Computed values

DFT-PBEsol gives Ni$_8$Pd (#139) a B$_0$ of 224 GPa. PET-MAD-S 1.6 (machine-learned potential) gives GaBNP (#156) (under 8 GPa pressure) a lattice thermal conductivity at 300 K, averaged over x, y and z of 156.0 W/m·K, a κ$_L$ perpendicular to c at 300 K of 184.3 W/m·K, a lattice thermal conductivity parallel to c (300 K) of 99.42 W/m·K and a mean κ$_{lat}$ of the monoisotopic crystal at T = 300 K of 169.4 W/m·K. EAM (force field) predicts that TiCu2Al (Fm-3m) (+3% uniaxial strain along [110]) has a strain energy of -1.048 meV/atom and a stress along the uniaxial loading direction (positive for tension) of 0.003 GPa. HISS predicts that AlGa$_3$InN$_5$ (#160) (+0.8% (0001) biaxial strain) has an average volume per atom of 12 Å³ per atom. DFT-PBEsol gives zinc-blende LaN a lattice thermal conductivity at 300 K, averaged over x, y and z of 36.61 W/m·K and a mean κ$_{lat}$ of the monoisotopic crystal at T = 300 K of 36.62 W/m·K. DFT-r2SCAN gives SnMg$_7$ (#225) a formation enthalpy of 0.0 eV per atom. DFT-r2SCAN gives Ga$_2$Hg$_2$Sr (#139) a formation enthalpy of -0.4 eV per atom. DFT-HSE06 predicts that Al$_3$Ga$_2$InSb$_6$ (#156) (under 3 GPa pressure) has a relative change in volume ΔV/V$_0$ of -4.939 %. DFT-r2SCAN predicts that SrCaNi2Zn (Imm2) has an average volume per atom of 20 Å³ per atom. PET-OMAD-S (machine-learned potential) predicts that TiInSi (Cmcm) has a B$_0$ of 107 GPa. DFT-HSE06 gives NbTi$_4$S$_5$Se$_5$ (#156) a calculated E$_{gap}$ of 0.0 eV. DFT-r2SCAN predicts that orthorhombic NiGe (#62) (-3% [010] uniaxial strain) has a distance from Ni to its farthest first-shell neighbor of 2.804 Å and a ⟨ε$_⊥$⟩ of 1.253 %. DFT-HSE06 gives Bi$_2$AgPt (#164) an average volume per atom of 25 Å³ per atom. vdW-DF3-opt2 gives RuO4 (I-42m) (at 1.5 GPa) an average volume per atom of 14 Å³ per atom. DFT-r2SCAN predicts that Al$_2$Fe$_2$YC (#123) has a calculated E$_{gap}$ of 0.0 eV. DFT-r2SCAN gives Y4Au3Li (P4/mmm) (-1.2% biaxial strain in the (001) plane) a relative change in the (001) interplanar spacing of 1.111 %.